Task: estimate the PET-OMat-S (machine-learned potential) result for NbSi3C4 in P3m1.
Answer: c44 64.92 GPa and Poisson's ratio (Hill) 0.266

Task: estimate the GGA-PBE result for the (001) surface of WMo6 in C2/m (5.2 Å film).
Answer: nearest-neighbor distance averaged over all atoms 2.551 Å, geometric slab thickness excluding atomic radii 4.148 Å and closest atom–atom distance 2.515 Å

Q: What does GGA-PBE give for a neutral nitrogen vacancy defect (next to 4 Al) in GaAl2N3 in P3m1 (24-atom host supercell, chemical potentials taken from the elemental phases) (remark: doubtful: it includes the strain energy of another functional's geometry)?
A: The defect formation energy is 5.35 eV.

Q: What does r2SCAN meta-GGA give for ilmenite-type NaBiO3(11-20) (film thickness 8.4 Å)?
A: The surface energy γ is 1.02 J m⁻².

Q: What does GGA-PBE give for FeCoNi2(110) in Pmmm (film thickness 4.0 Å)?
A: The vacuum work function is 5.06 eV.

Q: What does GGA-PBE give for a sheet of LiOH?
A: The ionization energy is 5.11 eV.

Q: What does DFT-LDA give for a sheet of MoSeTe in P-3m1 (2 layers)?
A: The electron affinity (EA) is 4.72 eV.

Q: What does GGA-PBEsol give for CdZn2Te3(11-20) in P3m1 (film thickness 4.5 Å) (remark: doubtful: it includes the strain energy of another functional's geometry)?
A: The surface energy γ is 0.32 J m⁻².